Calculated properties

HSE06 hybrid DFT predicts that a $\mathrm{Sc_{Mg}}$ center in Mg$_2$BrCl$_3$ (R$\bar{3}$m, No. 166) (site 9e at 0.5 0 0) has an E(+1/0) - E$_{VBM}$ of 4.18 eV and an E$_{CBM}$ - E(+1/0) of 2.34 eV. r2SCAN with HSE06 band edges predicts that a $\mathrm{Mo_{As}}$ center in luzonite (Cu$_3$AsS$_4$) (in the growth that favours it most) has a defect formation energy at the valence band maximum (q = 0) of 1.45 eV and a defect formation energy at the valence band maximum (q = -1) of 1.47 eV.